Simulation summary

* an SnS-type monolayer of SiGeSeTe (Si and Se above, Ge and Te below), lowest form kept from a search in a 2×2 cell, on the polar form's lattice, space group P1: r2SCAN+rVV10 (remark: not checked against measurements; the gap closes away from the polar form, so it's sensitive to the k-mesh; only roughly relaxed, and may have returned to the polar or another known form) total-energy difference E − E(polar) -154.00 meV per 4-atom cell
* an SnS-type monolayer of Pb2STe (Pb and S above, Pb and Te below), lowest form kept from a search in a 2×2 cell, on the polar form's lattice, space group Cmm2: r2SCAN+rVV10 (remark: not checked against measurements; only roughly relaxed, and may have returned to the polar or another known form) total-energy difference E − E(polar) -6.00 meV per 4-atom cell, absolute value of the vacuum-level step across it 0.23 V, thickness between the outermost atomic planes 3.00 Å
* 2D SnGeS2 (SnS prototype), top Ge+S, bottom Sn+S, in a form with the polar displacement along the diagonal, on its own relaxed lattice: r2SCAN+rVV10 (remark: not checked against measurements) total-energy difference E − E(polar) 84.10 meV per 4-atom cell
* single GeS sheet adopting the SnS crystal structure, at -2% strain along the zigzag axis with the other axis held, in a form that is relaxed from a start with the two planes slid opposite ways, and the metals close together between the chalcogens, on the polar form's lattice: r2SCAN+rVV10 (remark: not checked against measurements; the gap closes away from the polar form, so it's sensitive to the k-mesh) total-energy difference E − E(polar) 86.23 meV per 4-atom cell
* single-layer SnS-type Ge2STe with upper Ge/S and lower Ge/Te atoms, in a form with the polar displacement turned along the zigzag axis, on the polar form's lattice: r²SCAN (remark: not checked against measurements; the gap closes away from the polar form, so it's sensitive to the k-mesh) total-energy difference E − E(polar) 603.03 meV per 4-atom cell
* single SnSe sheet adopting the SnS crystal structure, at +4% biaxial strain, in a form that is relaxed from a start with the two planes slid opposite ways, and the metals close together between the chalcogens, on the polar form's lattice: r²SCAN (remark: not checked against measurements) total-energy difference E − E(polar) 122.18 meV per 4-atom cell